First-principles data

r2SCAN run on monoclinic Ba2ScP2 (barium scandium phosphide) [#15], neutral N(i) center, supercell of 30 atoms finished: electronic density of states near the Fermi level (within about 0.4 eV) = 0.557 states/eV per atom
r2SCAN+SOC run on tetragonal Ba2S (barium sulfide) [#129], neutral N(i) center, supercell of 24 atoms finished: electronic density of states near the Fermi level (within about 0.4 eV) = 0.689 states/eV per atom
WC run on orthorhombic intermetallic AgPt3AlGa [#26] finished: electronic density of states near the Fermi level (within about 0.4 eV) = 0.321 states/eV per atom
HSEsol run on Pd4Ge [Cmmm], neutral Pd vacancy (next to 2 Ge and 9 Pd), 30-atom cell finished: electronic density of states near the Fermi level (within about 0.4 eV) = 0.312 states/eV per atom
PBEsol run on tetragonal HfTi4C5 (hafnium titanium carbide) [#139], neutral V(Ti) center (site 2 of 2), supercell of 50 atoms (remark: doubtful: the cell's symmetry or starting geometry may have kept it from a lower structure) finished: electronic density of states near the Fermi level (within about 0.4 eV) = 0.230 states/eV per atom
HISS run on tetragonal Y3Si2 (yttrium silicide) [#127], neutral V(Y) center (6-fold site), supercell of 30 atoms finished: electronic density of states near the Fermi level (within about 0.4 eV) = 0.432 states/eV per atom
optB88-vdW run on tetragonal intermetallic HfNi2ZnAl4 [#139], W(Hf) center, site fraction 1/4 finished: electronic density of states near the Fermi level (within about 0.4 eV) = 0.323 states/eV per atom
HSE06 run on orthorhombic intermetallic Ni4Cu3Al [#25] finished: electronic density of states near the Fermi level (within about 0.4 eV) = 0.467 states/eV per atom
r2SCAN run on tetragonal intermetallic VFe4Ga3 [#139] (remark: doubtful) finished: electronic density of states near the Fermi level (within about 0.4 eV) = 0.806 states/eV per atom, spin polarisation in the vicinity of the Fermi level = -44.42 %, maximum atom-resolved spin moment = 2.023 μ_B
AM05 run on ZrNbSi2As2 [P4mm] finished: electronic density of states near the Fermi level (within about 0.4 eV) = 0.284 states/eV per atom
vdW-DF-cx run on trigonal BaY2S3 (barium yttrium sulfide) [#164], Ta(Y) center, site fraction 1/8 finished: electronic density of states near the Fermi level (within about 0.4 eV) = 0.387 states/eV per atom
r2SCAN run on LaIr2Ga2 [I4/mmm], Sn substituting for Ga, 1 in 10 finished: electronic density of states near the Fermi level (within about 0.4 eV) = 0.429 states/eV per atom
r2SCAN run on C15 TiCo2 [Fd-3m], La substituting for Ti, 1 in 8 finished: electronic density of states near the Fermi level (within about 0.4 eV) = 1.294 states/eV per atom
BEEF-vdW run on monoclinic AgBi2F8 (silver bismuth fluoride) [#12], neutral V(F) center (next to 2 Ag), supercell of 33 atoms finished: electronic density of states near the Fermi level (within about 0.4 eV) = 0.180 states/eV per atom
PBEsol run on orthorhombic Pd2Co2Ni2Ge3 (palladium cobalt nickel germanide) [#38] finished: electronic density of states near the Fermi level (within about 0.4 eV) = 0.862 states/eV per atom, spin polarisation in the vicinity of the Fermi level = -11.27 %, maximum atom-resolved spin moment = 0.370 μ_B
r2SCAN+rVV10 run on hexagonal MoReSn2S8 (molybdenum rhenium tin sulfide) [#187], Al(Sn) center, doped with 25% aluminum finished: electronic density of states near the Fermi level (within about 0.4 eV) = 0.304 states/eV per atom
HSEsol run on trigonal IrGe4 (iridium germanide) [#152] finished: electronic density of states near the Fermi level (within about 0.4 eV) = 0.162 states/eV per atom
r2SCAN+D3(BJ)-ATM run on tetragonal Cu4La3O2P4 [#139], neutral P(Cu) center, supercell of 26 atoms finished: electronic density of states near the Fermi level (within about 0.4 eV) = 0.206 states/eV per atom
PBEsol run on trigonal intermetallic Mg6Rh2Pt [#164], Ir(Pt) center, site fraction 1/4 finished: electronic density of states near the Fermi level (within about 0.4 eV) = 0.316 states/eV per atom
PBEsol run on tetragonal Hf5Se4 (hafnium selenide) [#87], I(Se) center, site fraction 1/12 finished: electronic density of states near the Fermi level (within about 0.4 eV) = 0.465 states/eV per atom
r2SCAN+SOC run on TiNbCN [I41md] finished: electronic density of states near the Fermi level (within about 0.4 eV) = 0.331 states/eV per atom
PBEsol run on trigonal Y3Se2 (yttrium selenide) [#164] finished: electronic density of states near the Fermi level (within about 0.4 eV) = 0.720 states/eV per atom
HSE06+D3(BJ) run on Ti2Pt2S3Se5 [Pm], neutral S vacancy (site 1 of 3), 24-atom cell finished: electronic density of states near the Fermi level (within about 0.4 eV) = 0.116 states/eV per atom
vdW-DF-cx run on cubic trinickel silicide [#221], As(Ni) center, site fraction 1/24 finished: electronic density of states near the Fermi level (within about 0.4 eV) = 0.582 states/eV per atom
BEEF-vdW run on tetragonal BaMg4Ge3 (barium magnesium germanide) [#123] finished: electronic density of states near the Fermi level (within about 0.4 eV) = 0.172 states/eV per atom
PBEsol run on rhombohedral MgTi2C (magnesium titanium carbide) [#160], P(C) center, site fraction 1/7 finished: electronic density of states near the Fermi level (within about 0.4 eV) = 0.742 states/eV per atom
LDA run on AuCu3-type uranium trialuminide, neutral H(i) center, supercell of 32 atoms finished: electronic density of states near the Fermi level (within about 0.4 eV) = 1.421 states/eV per atom, total spin magnetic moment of the cell = 0.000 μ_B, maximum atom-resolved spin moment = 1.745 μ_B
HSE06 run on Ca2PtSi [R3m], Al substituting for Pt, 1 in 7 finished: electronic density of states near the Fermi level (within about 0.4 eV) = 0.499 states/eV per atom
HISS run on tetragonal Cl2F2KTi [#123], Sr(K) center, site fraction 1/4 finished: electronic density of states near the Fermi level (within about 0.4 eV) = 0.149 states/eV per atom, spin polarisation in the vicinity of the Fermi level = 100 %, total spin magnetic moment of the cell = 5 μ_B, maximum atom-resolved spin moment = 0.960 μ_B
PBEsol run on L12 Co3V finished: electronic density of states near the Fermi level (within about 0.4 eV) = 0.993 states/eV per atom
PBEsol run on tetragonal GdPd2O4 (gadolinium palladium oxide) [#88], neutral Gd(Pd) center, supercell of 28 atoms finished: electronic density of states near the Fermi level (within about 0.4 eV) = 0.493 states/eV per atom, spin polarisation in the vicinity of the Fermi level = 16.56 %, total spin magnetic moment of the cell = 33.76 μ_B, maximum atom-resolved spin moment = 6.847 μ_B
SG4 run on tetragonal intermetallic IrPd3 [#139] finished: electronic density of states near the Fermi level (within about 0.4 eV) = 1.481 states/eV per atom